| Formula | Space group | System | Functional | Result |
|---|---|---|---|---|
| C15 Cr2Ti | - | - | r²SCAN | electronic DOS in a window of about ±0.4 eV centered on the Fermi energy 0.587 states/eV per atom |
| hexagonal intermetallic CaAg3Ga2 | P6/mmm | point defect Ga_Ag^{0}, 36-atom cell, from the pure elements | r²SCAN | ΔE_f -0.04 eV |